First-principles data

clean Pt(111) surface, reaction Ru(EtCp)(NC4H4) → C11H12NRu* + H* (by C-H scission; Ru(EtCp)(NC4H4) = (ethylcyclopentadienyl)(pyrrolyl)ruthenium), slab cell with a surface area of 1.07 nm² by r2SCAN+rVV10 (remark: its electronic state is in doubt) -> C–H separation at the saddle point for the bond that breaks 1.56 Å, lower bound on ν_imag of the transition state 829 cm⁻¹, ΔE_ZPE of the transition state with respect to the isolated reactants -0.19 eV